Relaxed structures from a DFT study of interstitial H in amorphous In-Ge oxide (In:Ge = 5:1)

They can include metastable forms and reference structures, such as a clean host or a free molecule. Learned potentials proposed many of the starting structures, and made any amorphous part.

A periodic cell (Ge10HIn50O95, charge +1), relaxed in HSE06:
156
Lattice="12.6994 0 0 0 12.6994 0 0 0 12.6994" pbc="T T T"
In 6.169 3.309 0.115
O 5.185 10.905 0.147
In 9.359 3.056 0.268
In 9.092 9.512 0.393
O 4.207 4.064 0.486
O 0.46 8.402 0.482
In 0.045 10.48 0.517
O 12.451 12.644 0.697
O 12.446 5.854 0.845
O 9.571 7.222 0.763
O 7.208 0.053 0.913
O 6.881 5.588 0.933
In 3.403 1.825 1.021
O 3.361 9.082 1.21
In 3.288 11.108 1.173
O 1.711 3.226 1.327
Ge 6.405 11.284 1.329
In 12.369 3.889 1.425
O 7.672 2.746 1.583
In 11.496 7.568 1.557
O 10.805 9.681 1.688
O 7.453 9.901 1.692
O 10.132 4.343 1.802
Ge 11.43 0.45 2.004
O 9.932 12.255 2.005
O 11.254 2.151 2.068
In 8.638 5.712 2.071
In 5.285 6.684 2.095
O 2.899 0.122 2.228
In 3.018 4.628 2.16
O 1.314 10.416 2.273
O 3.082 6.656 2.41
In 8.291 0.726 2.539
O 4.725 2.222 2.638
In 1.882 8.356 2.551
O 5.481 11.44 2.821
O 4.972 4.891 3.248
O 7.516 6.86 3.324
O 12.691 7.63 3.265
O 5.302 8.356 3.305
In 6.459 3.298 3.384
O 12.138 12.358 3.416
In 10.228 10.823 3.605
In 1.539 11.93 3.628
O 12.25 4.078 3.732
In 10.203 3.302 3.761
In 6.728 9.84 3.798
In 4.815 0.595 3.896
O 8.288 4.196 3.942
O 10.103 7.052 3.908
O 8.198 11.421 3.876
O 6.947 1.259 4.008
O 2.308 4.229 4.178
O 9.825 1.284 4.263
Ge 11.605 7.719 4.621
Ge 8.469 7.209 4.724
O 2.319 8.943 4.71
Ge 0.829 3.533 4.804
O 3.428 11.978 4.79
O 0.755 1.763 4.887
O 11.146 9.383 4.883
In 4.197 8.174 5.017
In 4.098 4.494 5.211
O 7.992 8.823 5.195
In 11.689 0.59 5.379
In 8.233 0.185 5.494
O 3.666 2.007 5.526
O 6.064 3.596 5.543
O 5.334 9.905 5.581
O 0.777 11.853 5.628
O 10.332 11.752 5.663
O 10.195 3.644 5.869
O 5.569 0.119 5.989
O 4.448 6.427 5.972
O 12.146 6.849 5.995
O 8.624 6.142 6.085
In 2.208 0.678 6.217
In 8.11 3.949 6.199
Ge 4.588 11.379 6.291
In 1.52 9.916 6.372
O 0.623 4.126 6.465
In 11.387 5.018 6.64
O 8.158 1.813 6.876
In 5.253 2.198 6.854
In 10.678 10.139 6.903
O 7.877 11.488 6.972
O 2.938 11.34 7.121
O 3.998 4.127 7.341
In 7.161 9.548 7.3
O 11.632 1.248 7.411
O 12.577 9.277 7.352
In 5.424 5.906 7.761
O 6.665 7.601 7.779
O 1.641 1.689 7.926
O 9.304 8.918 7.861
O 5.281 10.973 7.938
O 7.173 4.757 8.015
O 2.815 8.689 8.029
In 8.621 6.881 8.114
In 2.142 3.893 8.24
O 10.671 6.178 8.19
In 9.664 1.612 8.332
In 12.304 7.426 8.365
O 1.403 6.226 8.479
In 6.865 12.405 8.564
O 5.718 1.534 8.666
Ge 0.044 1.652 8.779
O 9.614 3.635 8.904
O 11.09 10.942 8.887
In 3.466 10.51 9.027
Ge 2.665 7.292 9.083
O 0.385 3.385 9.348
O 7.382 10.22 9.317
O 4.101 6.304 9.372
O 8.776 0.127 9.512
O 1.356 10.937 9.671
O 11.187 1.752 9.827
Ge 12.425 10.307 9.893
In 9.326 10.45 9.908
In 7.894 4.156 9.97
O 3.408 12.426 9.988
O 3.235 3.226 10.125
O 12.393 8.585 10.069
O 0.571 0.624 10.228
O 8.205 6.379 10.194
In 11.203 3.971 10.328
In 4.596 1.39 10.408
O 4.493 9.497 10.485
O 11.77 6.013 10.635
O 6.202 12.509 10.598
O 2.221 7.736 10.745
Ge 1.939 12.383 10.93
O 6.025 4.674 10.995
In 6.253 10.444 11.029
H 7.915 8.544 11.206
O 9.706 8.773 11.193
In 3.928 5.019 11.25
In 9.966 6.713 11.364
O 11.808 11.076 11.391
O 7.688 2.596 11.45
In 1.49 3.071 11.48
In 7.99 0.454 11.55
In 11.595 0.68 11.592
O 9.56 4.578 11.586
O 1.908 5.101 11.645
In 6.66 6.532 11.738
In 0.637 6.729 11.796
O 7.136 8.545 11.805
O 8.378 11.033 11.783
O 2.283 1.179 11.988
In 3.654 8.508 12.024
O 12.163 2.985 12.09
O 1.95 11.173 12.232
O 5.008 1.645 12.38
O 9.794 1.119 12.464
O 4.725 6.814 12.5

A periodic cell (Ge10HIn50O95, charge +1), relaxed in r2SCAN:
156
Lattice="12.6994 0 0 0 12.6994 0 0 0 12.6994" pbc="T T T"
In 9.354 3.068 0.102
O 5.154 10.969 0.108
In 6.129 3.308 0.205
In 12.62 10.464 0.311
O 4.132 4.016 0.448
In 8.839 9.246 0.425
O 0.413 8.413 0.469
O 12.453 12.61 0.624
O 12.447 5.89 0.809
O 9.493 7.053 0.798
O 6.862 5.486 0.939
O 7.158 0.055 0.96
In 3.354 1.832 0.996
In 3.198 11.139 1.04
O 3.398 9.096 1.149
In 12.36 3.881 1.293
O 1.695 3.253 1.361
Ge 6.336 11.276 1.359
O 7.732 2.727 1.575
In 11.419 7.542 1.583
O 10.207 4.213 1.693
O 10.688 9.591 1.706
O 7.389 9.912 1.774
Ge 11.576 0.417 2.042
O 10.024 12.29 1.998
In 3.017 4.678 2.128
In 8.619 5.548 2.104
In 5.35 6.693 2.112
O 1.289 10.408 2.114
O 2.947 0.085 2.279
O 11.595 2.119 2.304
In 1.799 8.332 2.294
In 8.344 0.727 2.525
O 4.798 2.263 2.53
O 3.099 6.706 2.536
O 5.474 11.409 2.886
O 5.03 4.882 3.242
O 7.572 6.908 3.298
O 0.016 7.634 3.266
O 5.305 8.364 3.319
In 6.542 3.266 3.429
O 12.233 12.217 3.43
In 10.295 10.78 3.533
In 10.248 3.227 3.739
In 1.674 11.605 3.726
In 4.819 0.605 3.759
O 8.383 4.235 3.831
In 6.767 9.786 3.833
O 10.171 7.069 3.93
O 8.246 11.344 3.889
O 6.929 1.187 4.022
O 12.174 4.259 4.031
O 2.353 4.231 4.136
O 9.789 1.234 4.222
Ge 11.66 7.781 4.648
Ge 8.521 7.157 4.732
O 2.26 9.289 4.708
Ge 0.893 3.546 4.805
O 0.804 1.784 4.869
In 4.035 8.232 4.911
O 11.232 9.442 4.946
O 3.587 12.033 4.881
In 4.161 4.518 5.168
In 11.78 0.535 5.336
O 8.051 8.764 5.294
O 3.813 2.032 5.432
In 8.299 0.033 5.487
O 6.227 3.608 5.587
O 5.357 9.895 5.618
O 10.35 11.772 5.652
O 0.886 11.892 5.682
O 10.193 3.473 5.884
O 4.367 6.502 5.923
O 8.721 6.02 6.045
O 12.155 6.945 6.079
In 2.293 0.758 6.179
O 5.748 0.109 6.314
In 11.478 4.979 6.31
Ge 4.666 11.403 6.349
In 8.217 3.813 6.463
O 0.757 4.156 6.47
In 1.551 9.989 6.568
In 5.291 2.247 6.882
In 10.459 10.127 6.928
O 8.118 1.498 6.984
O 8.114 11.227 7.093
O 3.069 11.42 7.211
O 4.042 4.157 7.292
In 6.977 9.499 7.267
O 11.706 1.203 7.377
O 12.596 9.487 7.614
In 5.35 5.965 7.726
O 6.713 7.563 7.762
O 1.723 1.771 7.894
O 9.989 8.323 7.884
O 7.109 4.84 8.032
O 2.844 8.743 8.02
O 5.445 10.869 8.018
In 8.645 6.691 8.066
In 2.148 4.064 8.215
O 10.769 5.638 8.171
In 9.741 1.405 8.33
In 11.972 7.406 8.395
In 6.933 12.56 8.421
O 1.327 6.27 8.482
Ge 0.104 1.731 8.707
O 9.269 3.44 8.662
O 5.833 1.74 8.759
O 10.989 11.021 8.784
Ge 2.58 7.342 9.072
In 3.558 10.53 9.09
O 0.396 3.467 9.303
O 4.024 6.323 9.335
O 7.784 9.659 9.429
Ge 12.48 10.275 9.524
O 1.388 11.03 9.508
O 8.81 0.009 9.598
H 7.883 8.744 9.746
O 11.191 1.921 9.751
In 11.06 4.165 9.831
In 7.744 4.073 9.948
O 3.438 12.466 9.979
O 3.227 3.273 10.091
O 12.456 8.606 10.054
O 0.557 0.703 10.16
O 8.198 6.461 10.156
In 9.627 10.615 10.305
In 4.594 1.446 10.401
O 4.651 9.416 10.409
O 6.243 12.363 10.445
O 11.708 6.109 10.55
O 2.258 7.819 10.755
Ge 1.909 12.424 10.84
O 6.005 4.713 11.011
In 6.401 10.33 11.058
In 3.898 5.048 11.241
O 11.766 11.127 11.155
O 9.547 4.527 11.335
In 1.431 3.114 11.385
In 9.911 6.723 11.384
O 9.969 8.807 11.416
O 7.604 2.564 11.471
In 7.886 0.436 11.599
In 11.603 0.811 11.562
O 1.855 5.151 11.611
In 0.591 6.817 11.7
In 6.682 6.582 11.758
O 2.255 1.203 11.947
O 8.329 11.024 11.901
In 3.813 8.486 11.992
O 12.15 2.916 12.09
O 7.009 8.543 12.101
O 1.886 11.163 12.096
O 9.762 1.097 12.435
O 5.024 1.593 12.377
O 4.685 6.717 12.555

A periodic cell (Ge10HIn50O95, charge +1), relaxed in HSE06:
156
Lattice="12.6994 0 0 0 12.6994 0 0 0 12.6994" pbc="T T T"
In 9.329 3.099 0.118
O 5.159 10.97 0.146
In 6.141 3.317 0.176
In 8.865 9.283 0.378
In 12.627 10.484 0.428
O 4.163 4.037 0.487
O 0.428 8.43 0.468
O 12.404 12.637 0.65
O 12.492 5.89 0.833
O 9.533 7.093 0.777
O 7.178 0.054 0.935
O 6.904 5.518 0.934
In 3.378 1.863 1.019
O 3.335 9.106 1.146
In 3.204 11.135 1.057
In 12.373 3.894 1.299
O 1.713 3.267 1.419
Ge 6.355 11.293 1.367
In 11.46 7.57 1.523
O 7.71 2.722 1.554
O 10.207 4.242 1.678
O 10.713 9.634 1.666
O 7.428 9.942 1.759
Ge 11.504 0.456 2.042
O 9.969 12.321 2.005
In 3.011 4.707 2.149
In 8.657 5.592 2.105
In 5.388 6.667 2.122
O 2.914 0.112 2.217
O 1.282 10.433 2.184
O 11.538 2.153 2.273
In 1.83 8.371 2.437
In 8.308 0.741 2.521
O 3.129 6.717 2.548
O 4.816 2.206 2.589
O 5.523 11.448 2.903
O 5.029 4.867 3.248
O 12.672 7.625 3.24
O 7.53 6.859 3.306
O 5.336 8.375 3.27
In 6.544 3.273 3.423
O 12.171 12.258 3.415
In 10.269 10.782 3.513
In 1.607 11.831 3.637
In 10.234 3.234 3.754
O 8.382 4.228 3.782
In 6.773 9.803 3.817
In 4.866 0.603 3.873
O 10.095 7.01 3.93
O 8.259 11.344 3.912
O 6.993 1.215 4.041
O 12.177 4.202 4.059
O 2.357 4.232 4.166
O 9.855 1.226 4.271
Ge 11.594 7.724 4.6
Ge 8.46 7.132 4.742
O 2.301 9.069 4.657
Ge 0.908 3.509 4.813
O 3.515 12.002 4.827
O 0.8 1.747 4.866
In 4.118 8.169 4.881
O 11.137 9.382 4.854
In 4.171 4.518 5.177
O 7.976 8.737 5.278
In 11.744 0.528 5.36
In 8.333 0.037 5.504
O 3.742 2.005 5.471
O 6.212 3.573 5.592
O 5.331 9.883 5.602
O 0.861 11.862 5.626
O 10.36 11.728 5.702
O 10.136 3.511 5.884
O 4.466 6.475 5.918
O 12.102 6.868 6.003
O 8.621 6.02 6.073
O 5.648 0.111 6.152
In 2.254 0.705 6.207
In 11.491 4.921 6.338
Ge 4.622 11.385 6.31
In 1.583 9.922 6.429
In 8.182 3.806 6.51
O 0.755 4.097 6.481
In 5.234 2.24 6.874
In 10.674 10.066 6.896
O 8.119 1.503 7.004
O 7.981 11.301 7.079
In 6.946 9.526 7.239
O 3.021 11.369 7.165
O 4.031 4.159 7.287
O 12.627 9.313 7.349
O 11.689 1.211 7.402
In 5.373 5.977 7.747
O 6.72 7.599 7.796
O 1.702 1.72 7.917
O 10.008 8.328 7.852
O 2.849 8.728 8.038
O 5.389 10.91 7.982
O 7.087 4.825 8.065
In 8.654 6.741 8.063
In 2.154 4.055 8.212
O 10.835 5.652 8.185
In 12.028 7.429 8.287
In 9.734 1.439 8.352
In 6.918 12.558 8.434
O 1.373 6.244 8.467
O 5.748 1.645 8.712
Ge 0.097 1.717 8.732
O 9.282 3.467 8.675
O 11.095 10.904 8.821
Ge 2.598 7.33 9.079
In 3.521 10.526 9.072
O 0.424 3.447 9.317
O 4.053 6.331 9.345
O 7.737 9.698 9.405
O 1.385 10.995 9.585
O 8.841 12.695 9.582
H 7.81 8.784 9.716
O 11.198 1.951 9.766
In 11.087 4.192 9.839
Ge 12.489 10.277 9.771
In 7.786 4.126 9.975
O 12.525 8.56 9.976
O 3.415 12.462 9.982
O 3.258 3.294 10.087
O 8.221 6.454 10.148
O 0.517 0.655 10.178
In 9.586 10.605 10.228
In 4.572 1.435 10.403
O 4.605 9.483 10.459
O 6.268 12.378 10.459
O 11.731 6.085 10.62
O 2.276 7.781 10.766
Ge 1.907 12.439 10.874
O 6.035 4.737 11.04
In 6.379 10.354 11.076
O 9.562 4.531 11.339
In 3.933 5.059 11.258
O 9.952 8.816 11.349
O 11.775 11.061 11.256
O 7.612 2.569 11.449
In 1.471 3.143 11.368
In 9.931 6.742 11.361
In 7.925 0.442 11.587
In 11.635 0.908 11.609
O 1.904 5.151 11.641
In 0.623 6.799 11.73
In 6.701 6.609 11.773
O 2.265 1.244 11.93
O 8.347 11.036 11.86
In 3.792 8.482 12.01
O 12.216 2.945 12.1
O 7.04 8.567 12.064
O 1.863 11.223 12.157
O 9.778 1.147 12.427
O 5.007 1.631 12.364
O 4.714 6.743 12.556

A periodic cell (Ge10HIn50O95, charge -1), relaxed in r2SCAN:
156
Lattice="12.6994 0 0 0 12.6994 0 0 0 12.6994" pbc="T T T"
In 6.233 3.38 0.128
O 5.127 10.943 0.147
In 9.476 2.994 0.284
In 8.888 9.331 0.369
In 12.692 10.44 0.419
O 4.198 4.03 0.474
O 0.465 8.393 0.543
O 12.406 12.6 0.59
O 12.353 5.902 0.802
O 9.488 7.153 0.806
O 7.192 0.06 0.917
O 6.869 5.501 0.912
In 3.453 1.845 0.998
O 3.353 9.089 1.237
In 3.23 11.129 1.169
O 1.705 3.224 1.279
Ge 6.347 11.311 1.337
In 12.364 3.913 1.379
O 7.757 2.726 1.607
In 11.409 7.59 1.633
O 10.742 9.66 1.667
O 10.177 4.378 1.835
O 7.41 9.964 1.777
Ge 11.405 0.417 1.912
O 11.141 2.124 1.931
O 9.923 12.199 2.02
In 3.021 4.656 2.12
In 8.596 5.667 2.103
In 5.302 6.714 2.096
O 2.892 0.169 2.233
O 1.28 10.456 2.231
In 8.309 0.709 2.55
O 3.06 6.677 2.484
In 1.806 8.371 2.517
O 4.746 2.256 2.634
O 5.421 11.488 2.837
O 4.991 4.904 3.232
O 7.405 6.851 3.313
O 12.667 7.623 3.311
O 5.246 8.4 3.296
In 6.491 3.31 3.37
O 12.165 12.433 3.36
O 12.331 3.915 3.631
In 10.213 10.698 3.592
In 1.524 11.945 3.628
In 10.236 3.298 3.752
O 9.956 7.482 3.758
In 6.65 9.9 3.825
In 4.806 0.632 3.904
O 8.321 4.237 3.925
O 8.184 11.425 3.899
O 6.946 1.272 4.017
O 2.363 4.178 4.119
O 9.825 1.3 4.27
H 11.334 5.922 4.639
Ge 8.408 7.303 4.664
Ge 11.596 7.591 4.722
O 2.257 9.001 4.708
Ge 0.899 3.468 4.756
O 3.412 12.018 4.803
O 0.842 1.703 4.88
In 4.109 8.147 4.983
O 11.256 9.358 4.999
In 4.123 4.448 5.204
O 7.886 8.872 5.244
In 11.697 0.574 5.337
In 8.238 0.165 5.505
O 3.749 2.025 5.541
O 6.12 3.638 5.535
O 5.266 9.884 5.575
O 10.318 11.747 5.615
O 0.753 11.838 5.633
O 10.266 3.653 5.873
O 5.609 0.076 5.988
O 8.683 6.207 5.994
O 4.403 6.41 5.961
In 2.25 0.661 6.235
In 8.185 4 6.177
O 12.391 7.202 6.292
Ge 4.574 11.366 6.298
O 0.694 4.152 6.38
In 11.502 5.171 6.436
In 1.436 9.889 6.398
O 8.103 1.85 6.833
In 5.4 2.178 6.848
In 10.626 10.171 6.927
O 7.939 11.449 7
O 2.935 11.326 7.129
In 7.129 9.523 7.308
O 11.644 1.247 7.37
O 4.06 4.116 7.361
In 5.416 5.884 7.749
O 12.602 9.563 7.709
O 6.66 7.57 7.772
O 1.669 1.711 7.913
O 9.356 8.847 7.941
O 5.303 10.933 7.931
O 7.232 4.799 7.989
O 2.808 8.665 8.019
O 10.655 6.073 8.113
In 8.622 6.802 8.092
In 9.648 1.639 8.289
In 2.176 3.934 8.258
O 1.441 6.161 8.535
In 12.255 7.346 8.484
In 6.891 12.342 8.617
O 5.747 1.507 8.696
Ge 0.055 1.672 8.747
O 9.582 3.637 8.902
O 10.95 11.024 8.905
In 3.488 10.488 9.037
Ge 2.677 7.284 9.103
O 0.381 3.405 9.305
O 7.398 10.174 9.317
O 4.129 6.311 9.391
O 8.718 0.259 9.514
Ge 12.458 10.271 9.621
O 1.388 10.986 9.601
O 11.189 1.747 9.788
In 7.893 4.158 10
In 9.351 10.157 9.965
O 3.425 12.427 9.954
O 3.232 3.239 10.138
O 12.451 8.581 10.106
O 0.597 0.681 10.23
O 8.237 6.377 10.193
In 11.208 3.984 10.274
In 4.616 1.366 10.441
O 11.782 6.045 10.544
O 4.538 9.437 10.458
O 6.174 12.413 10.632
O 2.25 7.749 10.768
Ge 1.943 12.373 10.891
O 6.04 4.734 10.984
In 6.336 10.308 11.096
O 11.874 11.02 11.24
In 3.924 5.035 11.263
O 9.958 8.715 11.337
In 11.471 0.428 11.405
In 9.966 6.661 11.424
In 7.955 0.428 11.55
O 7.715 2.601 11.48
In 1.472 3.055 11.498
O 9.589 4.552 11.604
O 1.891 5.117 11.678
In 6.684 6.634 11.73
In 0.617 6.772 11.792
O 8.424 10.992 11.762
O 2.363 1.165 11.961
O 12.138 3.081 12.065
In 3.71 8.519 12.055
O 7.029 8.575 12.131
O 1.95 11.147 12.185
O 9.798 1.034 12.419
O 5.101 1.665 12.395
O 4.69 6.764 12.546

A periodic cell (Ge10HIn50O95, charge -1), relaxed in HSE06:
156
Lattice="12.6994 0 0 0 12.6994 0 0 0 12.6994" pbc="T T T"
In 6.23 3.366 0.129
O 5.144 10.944 0.159
In 9.46 2.98 0.3
In 8.884 9.324 0.358
In 0.012 10.441 0.399
O 4.213 4.032 0.495
O 0.435 8.394 0.524
O 12.37 12.579 0.575
O 12.374 5.9 0.84
O 9.502 7.141 0.809
O 7.221 0.04 0.914
O 6.871 5.511 0.927
In 3.45 1.844 1
In 3.23 11.12 1.126
O 3.32 9.091 1.199
O 1.72 3.226 1.306
Ge 6.36 11.308 1.342
In 12.367 3.909 1.386
O 7.74 2.714 1.606
In 11.412 7.601 1.623
O 10.702 9.649 1.675
O 7.413 9.958 1.773
Ge 11.414 0.432 1.911
O 11.131 2.131 1.894
O 10.156 4.368 1.851
In 3.02 4.653 2.134
In 8.595 5.664 2.105
In 5.305 6.688 2.113
O 9.94 12.218 2.057
O 2.901 0.144 2.187
O 1.28 10.448 2.224
O 3.058 6.674 2.457
In 1.81 8.37 2.513
In 8.307 0.7 2.553
O 4.755 2.22 2.64
O 5.457 11.492 2.847
O 4.98 4.885 3.241
O 7.414 6.827 3.324
O 12.655 7.665 3.302
O 5.252 8.379 3.296
O 12.218 12.504 3.345
In 6.481 3.286 3.384
O 12.324 3.897 3.625
In 10.187 10.685 3.584
In 1.543 11.95 3.596
In 10.226 3.305 3.761
O 9.949 7.457 3.8
In 6.648 9.895 3.821
In 4.822 0.615 3.915
O 8.296 4.21 3.932
O 8.194 11.412 3.909
O 6.965 1.254 4.024
O 2.355 4.201 4.142
O 9.853 1.309 4.268
H 11.39 5.92 4.619
Ge 8.395 7.289 4.681
Ge 11.589 7.611 4.712
O 2.267 8.979 4.72
Ge 0.887 3.492 4.768
O 3.396 12.036 4.789
O 0.828 1.737 4.916
In 4.125 8.155 4.985
O 11.223 9.369 4.982
In 4.122 4.466 5.213
O 7.848 8.852 5.241
In 11.709 0.576 5.332
In 8.276 0.171 5.504
O 3.723 2.036 5.549
O 6.1 3.612 5.548
O 5.246 9.901 5.556
O 10.332 11.753 5.618
O 0.77 11.85 5.601
O 10.243 3.694 5.864
O 5.566 0.095 5.992
O 8.645 6.198 6.011
O 4.444 6.423 5.957
In 2.239 0.675 6.217
In 8.164 3.99 6.177
O 12.353 7.235 6.291
Ge 4.573 11.369 6.303
O 0.665 4.187 6.379
In 11.48 5.198 6.421
In 1.451 9.921 6.374
O 8.157 1.85 6.824
In 5.337 2.186 6.861
In 10.644 10.171 6.919
O 7.895 11.463 6.977
O 2.939 11.328 7.117
In 7.152 9.524 7.314
O 11.644 1.246 7.378
O 4.036 4.14 7.357
O 12.62 9.613 7.675
In 5.423 5.901 7.76
O 6.674 7.578 7.796
O 1.66 1.714 7.904
O 9.343 8.856 7.911
O 5.297 10.93 7.927
O 7.221 4.794 8.002
O 10.658 6.097 8.105
In 8.625 6.799 8.1
O 2.811 8.665 8.054
In 9.66 1.661 8.297
In 2.169 3.929 8.264
O 1.444 6.169 8.541
In 12.271 7.34 8.468
In 6.893 12.345 8.611
O 5.723 1.492 8.682
Ge 0.055 1.673 8.747
O 9.595 3.641 8.944
O 10.936 10.99 8.908
In 3.488 10.491 9.035
Ge 2.676 7.282 9.123
O 0.386 3.396 9.311
O 7.406 10.187 9.313
O 4.129 6.313 9.396
O 8.698 0.297 9.498
Ge 12.466 10.273 9.598
O 1.394 10.983 9.603
O 11.199 1.743 9.796
In 7.902 4.16 10.017
In 9.349 10.112 9.96
O 3.421 12.428 9.958
O 3.237 3.249 10.136
O 12.448 8.584 10.055
O 0.585 0.661 10.212
O 8.248 6.362 10.206
In 11.218 3.97 10.307
In 4.623 1.349 10.438
O 4.525 9.471 10.483
O 11.783 6.033 10.576
O 6.186 12.412 10.628
O 2.244 7.729 10.787
Ge 1.935 12.385 10.881
O 6.053 4.738 11.005
In 6.341 10.31 11.09
O 11.888 11.007 11.224
In 3.943 5.022 11.274
O 9.945 8.689 11.334
In 11.46 0.395 11.387
In 9.968 6.641 11.434
In 7.967 0.422 11.534
O 7.705 2.6 11.485
In 1.488 3.064 11.492
O 9.599 4.535 11.631
O 1.918 5.111 11.694
O 8.435 10.981 11.744
In 6.698 6.628 11.751
In 0.623 6.736 11.817
O 2.349 1.178 11.95
In 3.724 8.486 12.044
O 12.178 3.113 12.07
O 7.039 8.572 12.105
O 1.934 11.174 12.179
O 9.801 1.039 12.39
O 5.078 1.676 12.382
O 4.708 6.758 12.548

A periodic cell (Ge10HIn50O95, charge -1), relaxed in r2SCAN:
156
Lattice="12.6994 0 0 0 12.6994 0 0 0 12.6994" pbc="T T T"
In 6.239 3.383 0.103
O 5.141 10.995 0.159
In 9.412 3.051 0.287
In 8.941 9.315 0.258
In 12.615 10.412 0.507
O 4.245 4.093 0.553
O 0.497 8.37 0.585
O 12.43 12.621 0.587
O 9.583 7.149 0.677
O 7.2 0.096 0.929
In 3.488 1.848 1.01
O 6.893 5.685 1.074
O 12.63 5.864 1.075
In 3.222 11.118 1.127
O 1.726 3.146 1.347
O 3.427 9.079 1.266
In 12.369 3.878 1.447
Ge 6.377 11.331 1.353
O 10.745 9.608 1.472
O 7.688 2.752 1.587
O 10.099 4.409 1.744
In 11.446 7.498 1.712
O 7.467 9.994 1.712
Ge 11.44 0.522 1.886
O 11.089 2.205 1.895
In 5.119 6.67 1.951
O 9.969 12.285 1.977
O 2.972 0.159 2.196
In 2.958 4.59 2.229
In 8.683 5.886 2.239
O 1.308 10.502 2.21
O 2.972 6.64 2.345
In 1.828 8.398 2.531
In 8.326 0.759 2.552
O 4.715 2.276 2.682
O 5.479 11.438 2.871
O 12.29 0.047 3.323
In 6.445 3.364 3.348
O 4.91 4.934 3.292
O 8.148 7.585 3.329
O 5.397 8.178 3.323
In 10.171 10.758 3.435
O 10.589 6.374 3.508
O 12.662 7.974 3.472
In 1.535 12.05 3.558
In 10.169 3.441 3.718
O 12.269 3.947 3.717
In 6.749 9.756 3.747
In 4.855 0.6 3.877
O 8.219 4.393 3.882
O 8.214 11.419 3.864
O 6.956 1.304 4.019
H 11.663 10.157 4.003
O 9.799 1.379 4.242
O 2.244 4.317 4.275
Ge 11.593 7.245 4.65
O 2.382 8.971 4.628
O 3.378 12.081 4.785
Ge 0.795 3.546 4.9
O 0.831 1.782 4.959
Ge 8.673 7.602 4.977
In 4.207 8.102 4.99
O 10.295 8.393 5.231
In 11.686 0.604 5.316
In 4.083 4.437 5.269
In 8.248 0.174 5.503
O 6.1 3.65 5.534
O 7.685 8.96 5.475
O 5.208 9.912 5.493
O 3.741 2.094 5.561
O 0.749 11.896 5.567
O 10.305 11.796 5.688
O 10.132 3.702 5.821
O 5.57 0.091 5.965
O 4.393 6.395 6.035
O 12.248 6.441 6.027
O 8.613 6.266 6.098
In 2.243 0.723 6.216
In 8.095 4.071 6.154
In 1.478 9.978 6.202
Ge 4.54 11.37 6.245
O 0.576 3.997 6.606
In 5.418 2.167 6.839
In 10.522 10.109 6.826
O 8.075 1.873 6.86
O 12.446 9.192 6.891
O 7.883 11.505 7.01
In 11.293 4.738 7.07
O 2.9 11.315 7.091
O 11.645 1.327 7.364
O 4.08 4.109 7.426
In 6.987 9.573 7.378
In 5.401 5.883 7.825
O 6.587 7.59 7.926
O 5.252 10.933 7.891
O 1.696 1.648 7.981
O 7.23 4.766 8.041
O 9.235 8.956 7.978
In 12.393 7.431 8.062
O 2.723 8.645 8.058
In 8.591 6.925 8.17
In 9.654 1.641 8.274
In 2.199 3.895 8.299
O 10.669 6.291 8.296
O 1.424 6.15 8.479
In 6.873 12.385 8.619
O 5.715 1.499 8.691
O 9.826 3.733 8.742
Ge 0.062 1.65 8.764
O 11.089 10.923 8.788
In 3.442 10.46 8.998
Ge 2.617 7.264 9.145
O 7.329 10.262 9.332
O 0.407 3.375 9.352
O 4.068 6.287 9.436
O 8.771 0.215 9.501
O 1.329 10.973 9.566
O 11.181 1.74 9.803
O 12.514 8.558 9.788
Ge 12.418 10.277 9.79
In 9.323 10.278 9.866
O 3.41 12.385 9.939
In 7.983 4.188 9.974
O 3.273 3.201 10.167
O 8.237 6.388 10.212
O 0.586 0.659 10.263
In 4.595 1.34 10.441
In 11.292 3.945 10.399
O 4.5 9.479 10.467
O 6.173 12.459 10.642
O 11.87 5.953 10.774
O 2.194 7.719 10.814
Ge 1.94 12.34 10.891
O 6.101 4.762 11.056
In 6.308 10.342 11.118
O 9.961 8.768 11.153
In 3.969 5.024 11.291
In 10.037 6.721 11.299
O 11.808 11.013 11.303
O 7.713 2.604 11.403
In 7.971 0.434 11.548
In 11.487 0.498 11.463
In 1.523 2.995 11.523
O 9.583 4.525 11.509
O 1.942 5.034 11.688
O 8.44 11.026 11.727
In 6.745 6.656 11.8
O 2.403 1.107 11.968
In 0.701 6.665 11.955
In 3.661 8.541 12.04
O 12.204 2.995 12.12
O 7.054 8.612 12.094
O 1.915 11.087 12.158
O 9.783 1.096 12.416
O 5.095 1.697 12.387
O 4.689 6.797 12.475
